Calculated properties

- oxidative attack of aqueous ClO⁻ on the Ge–Si bond of the GeH(SiH3)(OH)–SiH3 cluster model of SiGe, stepwise oxidative pathway, 1 M etchant, 3 added explicit waters: ωB97M-V/SMD//B3LYP-D4 (remark: this method missed its lab check; only the oxidant's O transfer was searched, and its Cl transfer may be much faster; ωB97M-V's barriers for Ge and SiGe are far above those from measured etch rates) ΔG‡(25 °C, largest rise from reactants or any earlier minimum) 44.9 kJ mol⁻¹, log10(k_Eyring/s⁻¹) per bond at 25 °C with 1 mol/L etchant 4.9, log_10 of the per-bond second-order Eyring rate constant (M⁻¹ s⁻¹) at 25 °C in the dilute limit 4.9
- bare Ru(0001), band of the umbrella of CH3 bonded to N (mixed with the antisymmetric deformation of CH3 bonded to N; 10 modes per cell) at the reacting site after the step Ta(NMe2)5 → Ta(NMe2)4* + NMe2*, 1.0 nm² cell: DFT (PBEsol) (remark: not checked against measurements; another conformer than in r2SCAN+rVV10; the product may have lower forms) surface-normal component of the infrared intensity per cell 3.0 km/mol
- a 6-atom Fe cluster on monolayer h-BN, unreacted with the surface: HSE06+D3(BJ)//r²SCAN+rVV10 (remark: the same calculation in r2SCAN+rVV10 missed its lab check; the program warned about an electronic state) relative energy of the upright or heaped isomer with respect to the flat-lying isomer -1.66 eV
- Bi diffusion along the Σ5(210)[001] STGB in fcc Ir: r2SCAN meta-GGA (remark: this method missed its lab check) migration energy of the substitutional bismuth–iridium vacancy complex along [001] 3.09 eV, migration energy of the substitutional bismuth–iridium vacancy complex along [1-20] 3.48 eV, Bi interstitial(cy) migration barrier along [001] 2.39 eV, Bi interstitial(cy) migration barrier along [1-20] 2.39 eV
- TaSi2 (P6222), Sb migration by the vacancy mechanism, on Si's site, paired with a vacancy of Si: RPBE on r²SCAN geometries (remark: not checked against measurements; activation energies built on it missed their lab check) energy barrier for migration parallel to [1-10] 1.19 eV, E_m (3D), upper bound 1.26 eV, highest transition-state energy among the impurity hops, referenced to the ground-state impurity–vacancy complex 0.82 eV
- Si(100)-(2×1), with one OH and one H on each dimer, and every OH on the same side of the row, reaction O-H* + O-InMe2* → (O)2InMe* + CH4 (later ligand exchange; following O-H* + InMe3 → O-InMe2* + CH4; the grafted In is bonded to one O and one OH of the surface), 1.18 nm² cell: HSE06-D3(BJ)//r²SCAN+rVV10 with a CCSD(T) cluster correction (remark: r2SCAN+rVV10 missed its lab check on barriers) activation energy E_a 1.30 eV, activation barrier for the reverse reaction, starting from the adsorbed products 1.47 eV
- a-In-Ga-O (cation ratio In:Ga = 1:5), O atom (bonded to 3 Ga; 3.69 Å from the defect) at interstitial H (charge -1; as a hydroxyl; nearest metals Ga at 2.5 Å, Ga at 2.5 Å, Ga at 2.6 Å, Ga at 2.6 Å and Ga at 3.0 Å): r2SCAN meta-GGA (remark: such values missed their lab check; a learned potential made the glass; metals trap two of the electrons, and in HSE06 such forms are almost never as stable as charge +1) ¹⁷O quadrupole coupling C_Q (eQV_zz/h) 5.98 MHz, asymmetry parameter of the nuclear quadrupole interaction 0.55
- the gas-phase ion-pair formation e⁻ + Ni(OH)(dmamp) → Ni(OH)⁻ + dmamp⁺ (rearranged) + e⁻, dmamp: 1-dimethylamino-2-methyl-2-propoxo: B2GP-PLYP-D3(BJ)//ωB97X-D3(BJ) (remark: not checked against measurements; a ground state's spin is unsure) thermochemical threshold E_th(0 K) 8.41 eV
- reaction SiH2Cl2* → SiH2Cl* + Cl* on Si-terminated PtSi(011) (axes b < a < c) precovered with 3.8 CH3 per nm², supercell area of 1.58 nm²: harmonic transition-state theory on r²SCAN+rVV10//rev-vdW-DF2 (remark: the same calculation in rev-vdW-DF2 missed its lab check on clean surfaces' barriers) log₁₀ of the forward rate constant k_f (s⁻¹) at 200 °C 7.8, log₁₀ of the forward rate constant k_f (s⁻¹) at 300 °C 8.5, log₁₀ of the forward rate constant k_f (s⁻¹) at 400 °C 9.0, lg(k_rev/s⁻¹) at 300 °C, site-normalised, unit coverages -5.4, log₁₀ of the reaction probability per gas-surface collision at 300 °C, without blocking by the layer -3.5
- an O vacancy near the interface of HfO2 on GaN(0001), 3.9 Å into the amorphous HfO2 from interface 2, the N face, (000-1), of GaN against HfO2, at a site bonded to 4 Hf, Fermi level at the VBM of GaN, against O2 molecules: HISS (remark: one site in one model; the defect moves or rebonds away from this site; a lower structure may be missing; not checked against measurements) formation energy (q = +2) -1.26 eV
- bare (0001)-oriented slab of hexagonal La2O3, C atom (bonded to H, N and C; one of 2 alike) of intact adsorbed pyridine, adsorption density 0.83 nm⁻²: HSE06 ΔSCF on r²SCAN+rVV10 geometries (remark: its lab check passed, but had no case like this; a little less sure, as it converged slowly) BE(C 1s) relative to E_vac of the surface prior to adsorption (single-line experimental calibration) 291.18 eV
- Ag atom inserted into amorphous ZrSiO4, q = +1, cell-to-cell mean: r2SCAN meta-GGA (remark: not checked against measurements; a learned potential made the glass) ΔE‡ for 10 Å migration from the lowest-energy site 1.62 eV
- otherwise clean Si0.5Ge0.5(001)-(2×1) coherently strained to Si (−2.0% strain), reaction AlCl2* → AlCl* + Cl* (decomposition of an adsorbed fragment; the group's Cl moves to a surface Si atom that is two bonds from its site, and its Al atom bonds to a surface Si atom that is bonded to its site) at the two atoms of one dimer (Si-AlCl2 and Si-Cl), 2.36 nm² supercell: transition-state theory on r²SCAN+rVV10 (remark: this method missed its lab check on barriers; one random arrangement of the alloy; the surface rearranged as it relaxed) base-10 logarithm of the barrier-crossing rate constant in s⁻¹ at 400 °C 11.4, base-10 logarithm of the barrier-crossing rate constant in s⁻¹ at 600 °C 11.5, base-10 logarithm of the barrier-crossing rate constant in s⁻¹ at 800 °C 11.5, base-10 logarithm of the barrier-crossing rate constant in s⁻¹ at 1000 °C 11.6
- a-In-Ga-O (cation ratio In:Ga = 1:1), Ga atom (bonded to 5 O; 2.60 Å from the defect) at an O vacancy holding two H (charge +2; as one H on metal and a hydroxyl; the missing O was bonded to 3 Ga; nearest metals Ga at 1.9 Å, Ga at 2.0 Å, Ga at 2.4 Å, In at 3.3 Å and Ga at 3.3 Å): r2SCAN meta-GGA (remark: such values missed their lab check; a learned potential made the glass) ⁷¹Ga C_Q 17.9 MHz, asymmetry parameter of the nuclear quadrupole interaction 0.78
- antipolar ZrO2 (orthorhombic, Pbca, No. 61) with site occupancies of 6.25% Y (cation) and 3.12% H (anion), 0 GPa, Zr30Y2O62H2 quasirandom supercell, single configuration: DFT (PBEsol) (remark: not checked against measurements) energy referenced to the polar Pca21 structure -7.7 meV per formula unit
- HfO2 (Pca2_1, #29), tantalum–aluminum complex (Ta_Hf–Al_Hf), charge -1, spin 1/2, about C1 symmetry, nucleus: Ta with 7 O at 1.97 to 2.33 Å, part of the defect and with the most spin: PBEsol on HSE06 geometries (remark: transition-metal guests' couplings missed their lab check; much of the isotropic part may be the PAW potential's error; the PAW potential made test molecules' isotropic parts too large; the electron may be partly the host's own; the orbital term is left out, and may be large; the isotropic part lacks core polarization) Fermi contact term of the ¹⁸¹Ta hyperfine coupling -277 MHz